formula, space group, theory, remark, result
orthorhombic SrLuAuS3, "Cmcm, orthorhombic", GGA-PBEsol, -, hole mass (harmonic mean over directions) 0.506 m_e; shear modulus (Hill average) 24.45 GPa; Young's modulus (Hill average) 64.92 GPa; Poisson's ratio (Hill average) 0.328; longitudinal speed of sound in a polycrystal 3.643 km/s
ScInN2, Pmmn, OFR2, -, hole mass (harmonic mean over directions) 0.587 m_e
trigonal LiAgPbF6, "P312, trigonal", r2SCAN+SOC, doubtful, hole mass (harmonic mean over directions) 5.597 m_e
monoclinic AgCdI3, "C2/m, monoclinic", r²SCAN, doubtful, hole mass (harmonic mean over directions) 1.528 m_e
HgZn3S2Te2, P3m1, HSE, doubtful: the gap is so narrow that the bands may be inverted, hole mass (harmonic mean over directions) 0.202 m_e
Hg2Cd3S2Te3, Imm2, r²SCAN, doubtful: the gap is so narrow that the bands may be inverted, hole mass (harmonic mean over directions) 0.090 m_e
trigonal ZnHgS2, "P3m1, trigonal", r²SCAN, -, hole mass (harmonic mean over directions) 0.302 m_e
trigonal SrNiSO6, "P312, trigonal", HSE, doubtful, hole mass (harmonic mean over directions) 2.816 m_e
tetragonal CuAsO4, "I-4, tetragonal", LAK, -, hole mass (harmonic mean over directions) 2.461 m_e
orthorhombic ScTiNO2, "I2_12_12_1, orthorhombic", r²SCAN, -, hole mass (harmonic mean over directions) 0.869 m_e
monoclinic SnGe3Se4, "Cm, monoclinic", LDA, doubtful, hole mass (harmonic mean over directions) 0.849 m_e
monoclinic VOCl2Br, "C2/m, monoclinic", r2SCAN-L, doubtful, hole mass (harmonic mean over directions) 1.379 m_e